## ScYSe3 [P21/m]
SevenNet-l3i5 (machine-learned potential) results
lowest Γ-point phonon frequency excluding acoustic modes (imaginary reported as negative): 38.34 cm^-1

## WTa4C4 [I4/m, #87]
MACE-MPA-0 (machine-learned potential) results
remark: without LO-TO splitting
ω_max(Γ): 648 cm^-1

## HfCaNa2Te4 [P2/m, #10], (010) biaxial strain, ε = -1%
DD-PBE0 results
calculated minimum direct energy gap: 0.996 eV

## Bi2CN2O2 [P-3m1]
HSEsol results
calculated minimum direct energy gap: 3.196 eV
median optical transition energy: 6.389 eV

## Ga3In3AsN5 [Pm, #6]
GFN1-xTB (tight binding) results
G_Hill: 21.94 GPa
E_VRH: 59.60 GPa
Voigt-Reuss-Hill Poisson ratio ν_VRH: 0.358
longitudinal wave speed c_L in a polycrystal: 4.163 km/s
polycrystalline shear wave velocity: 1.957 km/s
elastic Debye temperature θ_D: 255.7 K

## Ga3InP4 [P3m1, #156]
LDA results
hole eff. mass (directional harmonic avg.): 0.248 m_0

## Ba2CuOsO6 [I4/m], -4.5% biaxial strain in the (001) plane
r2SCAN results
DOS near E_F (about ±0.2 eV): 0.535 states/eV per atom
DOS spin polarization near E_F: 59.62 %
largest atomic spin magnetic moment: 1.047 μ_B

## Ag3Pt6Ru [P3m1, #156]
r2SCAN results
D_calc: 16.98 g/cm3
average nearest-neighbor distance ⟨d_NN⟩: 2.742 Å
a-axis length: 2.761 Å
unit-cell parameter c: 23.63 Å
mean bond length between the Pt site and its 12 nearest neighbours: 2.806 Å

## PdRhAs [P-62m, #189], under uniaxial strain of +2% in the [0001] direction
r2SCAN results
⟨ε_⊥⟩: -0.634 %

## V5Zr [Cmmm, #65]
PBEsol results
remark: without LO-TO splitting
ω_max(Γ): 266 cm^-1

## CoGe2 [I4/mcm, #140]
PET-OMat-S (machine-learned potential) results
G_Hill: 66.42 GPa
E_VRH: 169.5 GPa
elastic stiffness coefficient c11: 255.1 GPa
elastic stiffness coefficient c12: 72.26 GPa
elastic stiffness coefficient c13: 62.74 GPa
elastic stiffness coefficient c33: 232.2 GPa

## CrTl [Fd-3m]
PBEsol results
lowest Γ-point phonon frequency excluding acoustic modes (imaginary reported as negative): 69.59 cm^-1

## Pb4SrSe4S [Immm, #71], (100) biaxial strain, ε = -3%
PBEsol results
calculated band gap: 0.4 eV

## Sr2CoO3Cl [P4/nmm], no spin
HSE06 results
calculated band gap: 2.6 eV

## Cr2OSBr2 [Pmmn, #59], pressure: 0.5 GPa
rVV10 results
cell volume per atom: 20 Å3/atom

## Pt6MnTa [P4/mmm, #123]
TM results
calculated band gap: 0.0 eV